Simulation summary

AgNiF4 in P21/c, spins 90° spiral / PBEsol+U (remark: doubtful) / energy relative to the FM-initialized state 11.23 meV per Ni atom